Formula	Symmetry	System	Method	Remark	Defect formation energy [eV]
Ag₂In₆Sn	Cm, #8	neutral antisite tin on the indium sublattice (site 6 of 6), 27-atom cell, from the pure elements	DFT-HSE06	doubtful: it includes the strain energy of another functional's geometry	0.19